GGA-PBE gives trigonal SnHfSi2O8 [P3m1, trigonal] a directionally averaged hole effective mass (harmonic mean) of 2.114 m_0.
DFT-LDA gives monoclinic GaAlBN3 [Cm, monoclinic] a directionally averaged hole effective mass (harmonic mean) of 0.830 m_0.
r²SCAN gives trigonal Ba3ZrHf2O9 [P-3m1, trigonal] (remark: doubtful) a directionally averaged hole effective mass (harmonic mean) of 1.281 m_0.
GGA-PBE predicts that tetragonal Sr2HfPbO6 [P4/mmm, tetragonal] (remark: doubtful) has a directionally averaged hole effective mass (harmonic mean) of 1.329 m_0.